At the PBEsol + Boltzmann transport with a constant mean free path level, hexagonal rhodium monoboride (after r2SCAN structural relaxation) (remark: the same calculation in r2SCAN missed its lab check; a component's sign depends on the scattering that is assumed) shows a low-field ordinary Hall constant at 295 K for a field applied along the a direction (positive if hole-like) of 1.32 ×10⁻¹⁰ m³/C, an ordinary weak-field Hall coefficient at 295 K with the field along the c axis (negative for electron-like carriers) of 0.605 ×10⁻¹⁰ m³/C and a directional mean of the ordinary Hall coefficient for ω_cτ ≪ 1 at 295 K (R_H < 0 for electrons) of 1.08 ×10⁻¹⁰ m³/C.

According to RPBE on r2SCAN geometries, S substituting for Ru at the (10-12) coherent twin boundary in ruthenium in P63/mmc (remark: not checked against measurements; the reference site may not be converged; a lower structure may be missing) has an E_seg at the tighter in-plane site of the fault, negative for binding of -1.332 eV.